niobium vanadium oxide (NbVO5) (P4/nmm), (100) facet, 10.2 Å film | DFT-HSE06 | specific surface energy 0.7 J m-2
Mg-Ti-Rh compound Mg3TiRh4 (P4/mmm), copper-on-rhodium substitution, 1 in 16 | WC | near-Fermi-level density of states (DOS, window half-width ≈ 0.4 eV) 0.353 states/eV per atom
Al4P3Sb (P-43m) | PET-MAD-S 1.6 (machine-learned potential) | B_0 68 GPa
Nb-Ru compound Nb5Ru (P4/mmm) | DFT (LDA) | near-Fermi-level density of states (DOS, window half-width ≈ 0.4 eV) 0.846 states/eV per atom
Ta-Cr compound Ta2Cr (I4/mmm) | MACE-MPA-0 (machine-learned potential) | C44 78.00 GPa | VRH Poisson's ratio 0.342 | longitudinal sound speed in the polycrystalline material 5.019 km/s | transverse sound velocity v_t of the polycrystalline aggregate 2.462 km/s | Debye temperature from elastic constants 326.5 K
V-Rh-Ni compound V6RhNi (Pm-3) | RPA@r2SCAN | ΔH_f -0.2 eV per atom
Cl2Cs2F4Hf (C2/m), neutral fluorine vacancy, 36-atom cell | GW (G0W0 from r2SCAN) | calculated max. energy gap near E_F 5.027 eV | calculated electronic gap between occupied and empty levels 3.008 eV
MgCd3SeTe3 (Amm2), neutral Te vacancy (next to 3 Cd and 1 Mg), 32-atom cell, from the pure elements | DFT-r2SCAN | defect formation enthalpy ΔH_f 3.1 eV
Y5ScCu4 (P4/mmm), neutral Cu vacancy (site 1 of 2), 40-atom cell, from the pure elements | DFT-r2SCAN | defect formation enthalpy ΔH_f 1.1 eV
niobium germanide (Nb8Ge) (Fmmm) | r2SCAN+rVV10 | ΔH_f -0.1 eV per atom
hafnium zirconium tin sulfide (HfZrSnS6) (R3), two-dimensional (2D) nanosheet, 2 layers | r2SCAN+D3(BJ) | ionization energy 7.0 eV
Nb5Pt4Cu (P4/mmm) | DFT-r2SCAN | length of lattice vector a 2.799 Å | lattice constant c 20.32 Å | ρ 13.65 g/cm^3 | average distance from each atom to its closest neighbor 2.785 Å | shortest interatomic distance 2.753 Å
(001)-oriented Br2Cl2Cs2Pb surface (I4/mmm), 8.9 Å film | HISS+SOC (remark: doubtful: it includes the strain energy of another functional's geometry) | specific surface energy 0.1 J m-2
Cu9Zn2Ge (P4/mmm), neutral B interstitial, 48-atom cell | r2SCAN+SOC | near-Fermi-level density of states (DOS, window half-width ≈ 0.4 eV) 0.251 states/eV per atom
Sc-Hf-Sn compound ScHfSn, thin film exposing the (100) face, about 8 Å thick ({110} on the underlying tetragonal axes), with Lu for the outermost Sc | DFT-HSE06 | work function Φ 3.9 eV
cubic magnesium fluorozirconate, bismuth-on-zirconium substitution, 1 in 4 | DFT-r2SCAN | M_tot per cell 1 μ_B | max. atomic spin moment m_s 0.199 μ_B